DFT (LDA) predicts that P42/nmc tetragonal Hf$_{0.5}$Zr$_{0.5}$O$_{2}$, Ga on 6.25% of cation sites, compensating O vacancies on 1.56% of O sites (clamped to the polar phase's (001) plane at 0% biaxial strain, in its own lowest orientation, one quasi-random Hf15Zr15Ga2O63 cell) (remark: the same calculation in r2SCAN+rVV10 missed its lab check; the tetragonal cell is distorted, and is tetragonal only on average) has a film energy relative to the polar orthorhombic phase (Pca2_1) film of 9.9 meV per formula unit. DFT-r2SCAN gives Hf$_{0.5}$Zr$_{0.5}$O$_{2}$ in the antipolar Pbca structure with a cation-site Ge doping level of 6.25% (clamped to the polar phase's (111) plane at -1% biaxial strain, in its own lowest orientation, one quasi-random Hf15Zr15Ge2O64 cell) (remark: not checked against measurements) a film energy relative to the polar orthorhombic phase (Pca2_1) film of 9.4 meV per formula unit. DFT (LDA) gives vacancy-compensated Al-doped Hf$_{0.5}$Zr$_{0.5}$O$_{2}$ in the antipolar Pbca structure, 6.25% Al on cation sites, 1.56% V_O on O sites (clamped to the polar phase's (001) plane at +2% biaxial strain, in its own lowest orientation, one quasi-random Hf15Zr15Al2O63 cell) (remark: not checked against measurements) a film energy relative to the polar orthorhombic phase (Pca2_1) film of -8.8 meV per formula unit. r2SCAN+rVV10 predicts that HfO$_{2}$ in the antipolar Pbca structure with a cation-site Ti doping level of 6.25% (clamped to the polar phase's (111) plane at -3% biaxial strain, in its own lowest orientation, one quasi-random Hf30Ti2O64 cell) (remark: not checked against measurements) has a film energy relative to the polar orthorhombic phase (Pca2_1) film of -31.7 meV per formula unit.